Simulation summary

According to r²SCAN+rVV10, Y4RhSe2 [Cmcm] has an atomic volume of 25 Å^3/atom.
According to r²SCAN, Y2IrGe2 [C2/m] has a single-crystal elastic constant C44 of 59.8 GPa, a single-crystal elastic constant C55 of 58.2 GPa, a single-crystal elastic constant C66 of 60.7 GPa, a single-crystal elastic constant C15 of -3.3 GPa, a single-crystal elastic constant C25 of 10.7 GPa and a single-crystal elastic constant C35 of 11.6 GPa.
According to r²SCAN, BaPd3Sn [Imma] has a 5p-projected electron count per Ba site in the occupied bands of 6.0, a Ba 5p-band center vs. E_F (occupied states) of -13.68 eV, a 4d-projected electron count per Pd site in the occupied bands of 9.5, a Pd 4d-band center vs. E_F (occupied states) of -2.79 eV, a 5s-projected electron count per Sn site in the occupied bands of 1.4 and a Sn 5s-band center vs. E_F (occupied states) of -7.95 eV.
According to r²SCAN, Pd3Bi2Se2 [C2/m] has an EFG V_zz (Se) of -2.82 ×10²¹ V/m² and an asymmetry parameter η of the Se EFG tensor of 0.50.
According to r²SCAN, Zr2Au3Ga [Fmmm] has a bare plasma frequency ω_pl of 4.98 eV, a v_F,rms of 5.98 ×10⁵ m/s, a ρ·λ of 12.3 ×10⁻¹⁶ Ω m², a min. plasma freq. of 3.06 eV, an ω_p,max of 7.43 eV and an electrical resistivity times electron mean free path (ρ·λ) for transport along the best axis of 5.71 ×10⁻¹⁶ Ω m².
At the r²SCAN+rVV10 shifted to the HSE06 gap level, Sr2BiBr [R-3m] shows a refractive index for 589 nm light polarised normal to the c axis of 3.02 and a n_c(589 nm) of 3.34.
At the r²SCAN+U level, Cs2USeBr5 [I4mm] shows a conduction-band effective mass of 6.60 m_0.
At the r²SCAN + SOC level, MoMnFe4 [F-43m] shows a spin magnetization of 1.85 T.
According to r²SCAN shifted to the HSE06 gap, BaMgSiS4 [P21/m] has a long-wavelength limit of the optical refractive index n_∞ of 2.18, a high-frequency dielectric constant of 4.74, a real part of the complex refractive index at 589 nm of 2.25, a Δn(λ → ∞) of 0.058, a birefringence Δn at 589 nm of 0.063 and an Abbe value of 21.
According to r²SCAN, Am6VO12 [R-3] has a worst-axis ρ_0λ of 82.4 ×10⁻¹⁶ Ω m² and a spin polarization P of the electric current of 100 %.
According to r²SCAN, Rh2Zn3Ga2 [C2/m] has an EFG V_zz (Rh) of -3.31 ×10²¹ V/m², an asymmetry parameter η of the Rh EFG tensor of 0.82, an EFG V_zz (Ga) of -3.52 ×10²¹ V/m², an asymmetry parameter η of the Ga EFG tensor of 0.99, an abs(C_Q) for Ga of 14.6 MHz and a highest pure quadrupole resonance frequency of gallium of 8.38 MHz.
According to r²SCAN, ThAu2Al2 [P4/nmm] has a 3p-projected electron count per Al site in the occupied bands of 2.3 and an Al 3p-band center vs. E_F (occupied states) of -3.25 eV.
According to r²SCAN, SrMg3Cu2 [P6/mmm] has a 3d-projected electron count per Cu site in the occupied bands of 9.9 and a Cu 3d-band center vs. E_F (occupied states) of -2.96 eV.
According to r²SCAN+U, BiCu6O8 [Fm-3m] has a 6s-projected electron count per Bi site in the occupied bands of 1.6, a Bi 6s-band center vs. E_F (occupied states) of -9.22 eV, a 6p-projected electron count per Bi site in the occupied bands of 1.2, a Bi 6p-band center vs. E_F (occupied states) of -5.14 eV, a 3d-projected electron count per Cu site in the occupied bands of 9.2 and a Cu 3d-band center vs. E_F (occupied states) of -4.81 eV.
According to r²SCAN, Mg4PdSn2 [Cmmm] has a reflectivity for light of wavelength 450 nm of 62 %, a reflectivity for light of wavelength 550 nm of 57 %, a reflectivity for light of wavelength 633 nm of 55 % and a reflectivity for light of wavelength 650 nm of 54 %.
At the r²SCAN level, NiPdPtIn [F-43m] shows a DOS(E_F) of 0.61 per eV per atom.